First-principles data

Q: What does LDA give for HfScCu (P4/nmm, No. 129) (remark: doubtful: it includes the strain energy of another functional's geometry)?
A: The formation energy is -0.11 eV per atom.

Q: What does r2SCAN+D4 give for Al8NP7 (P-4m2, No. 115)?
A: The formation energy is -0.76 eV per atom.